Simulation summary

compound & symmetry & case & theory & result \\
\hline
La4Cu3MoO12 & P2_1/m & - & r2SCAN meta-GGA & P_sp 0.0 μC/cm² \\
scandium oxybromide & Pmmn & T/K = 600 & r²SCAN+rVV10 & size of cubic forces relative to harmonic forces in per cent for classical thermal motion 21; percent of heat-carrying phonon scattering due to four-phonon processes 26; wave-like tunneling share of κ_L in percent 9 \\
niobium oxytrichloride & P-42_1m & - & r2SCAN meta-GGA & Kurtz–Perry effective second-harmonic generation coefficient d_KP 0.22 pm/V; maximum SHG coefficient d for parallel pump and harmonic polarizations 0.30 pm/V; Miller δ 0.009 pm/V \\
thulium bismuthide & Fm-3m & - & r²SCAN+rVV10 & Tm RMS displacement per axis at 298 K 0.092 angstrom; Bi RMS displacement per axis at 298 K 0.084 angstrom \\
Ca2YBiO6 & R3 & T/K = 600 & r2SCAN meta-GGA & ω at 50% κ_ph accumulation (100 nm grains) 71 1/cm; ω at 90% κ_ph accumulation (100 nm grains) 178 1/cm \\
delta-hafnium nitride & - & - & r2SCAN meta-GGA & highest phonon energy ħω_max 66 meV \\
thallium tantalum selenide & I-43m & electrons & HSE06 + spin-orbit coupling & Seebeck coefficient at 300 K and a carrier concentration of 1e+18 cm⁻³ -521 μV/K; Seebeck coefficient at 300 K and a carrier concentration of 1e+19 cm⁻³ -325 μV/K; Seebeck coefficient at 300 K and a carrier concentration of 1e+20 cm⁻³ -148 μV/K; Seebeck coefficient at 300 K and a carrier concentration of 1e+21 cm⁻³ -79 μV/K \\
barium hexatitanate & P-1 & - & r2SCAN meta-GGA & √⟨u_a²⟩ of Ba at 298 K 0.095 angstrom; √⟨u_b²⟩ of Ba at 298 K 0.098 angstrom; u_rms,∥c(Ba, 298 K) 0.095 angstrom; √⟨u_a²⟩ of Ti at 298 K 0.073 angstrom; √⟨u_b²⟩ of Ti at 298 K 0.072 angstrom; u_rms,∥c(Ti, 298 K) 0.070 angstrom \\
CaCu5-type SrPt5 & - & - & r2SCAN meta-GGA & unscreened plasma frequency 4.8 eV; ⟨v_F²⟩^(1/2) 0.57 ×10⁶ m/s; N(E_F) for both spins 0.51 per eV per atom; total e–ph coupling constant 0.33; transport EPC parameter 0.36; λ_tr-weighted median phonon energy 9.9 meV \\
LaPt2B & P6_222 & - & r2SCAN meta-GGA & phonon contribution to the Helmholtz free energy (T = 50 K) 36 meV per atom; phonon contribution to the Helmholtz free energy (T = 100 K) 30 meV per atom; phonon contribution to the Helmholtz free energy (T = 200 K) 7 meV per atom; phonon contribution to the Helmholtz free energy (T = 298 K) -27 meV per atom; phonon contribution to the Helmholtz free energy (T = 600 K) -170 meV per atom; phonon contribution to the Helmholtz free energy (T = 1000 K) -418 meV per atom \\
ordered Hf0.5Ti0.5O2 & Cmmm & electrons & HSE06 + spin-orbit coupling & Seebeck coefficient at 600 K and a carrier concentration of 1e+18 cm⁻³ -736 μV/K; Seebeck coefficient at 600 K and a carrier concentration of 1e+19 cm⁻³ -538 μV/K; Seebeck coefficient at 600 K and a carrier concentration of 1e+20 cm⁻³ -345 μV/K; Seebeck coefficient at 600 K and a carrier concentration of 1e+21 cm⁻³ -172 μV/K \\
Cu3POSe3 & Cm & electrons & HSE06 + spin-orbit coupling & maximum S²σ/τ at 300 K for abs(S) ≥ 100 μV/K 2.7 ×10¹⁰ W/(m K² s) \\